Simulation summary

the reaction Rh(cyclo[C(CHCH3)CHCHCHCH])(chd)* → Rh(chd)* + cyclo[C(CHCH3)CHCHCHCH]* on Rh(211), chd: 1,3-cyclohexadiene
functional: harmonic transition-state theory on optB88-vdW//rev-vdW-DF2
remark: the same calculation in rev-vdW-DF2 missed its lab check on barriers; an adsorbate's ring lies on the surface, and has nearly left its metal
log10 of the forward rate constant in s⁻¹ at 200 °C: 8.1
log10 of the forward rate constant in s⁻¹ at 300 °C: 8.9
log10 of the forward rate constant in s⁻¹ at 400 °C: 9.4

the reaction (CH3)2NNH2* → N(CH3)2* + NH2* on Ru(0001) precovered with 11.8 F per nm², 1.02 nm² cell
functional: harmonic transition-state theory on RPBE//rev-vdW-DF2
remark: the barrier may be too high, as the path starts above the reactants' lowest state; may be too fast, as any rise to the separated fragments isn't counted
log10 of the forward rate constant in s⁻¹ at 200 °C: -14.8
log10 of the forward rate constant in s⁻¹ at 300 °C: -10.1
log10 of the forward rate constant in s⁻¹ at 400 °C: -6.8